Simulation summary

- VFe8 (I4/mmm): r2SCAN (remark: doubtful) E_form -0.06 eV atom⁻¹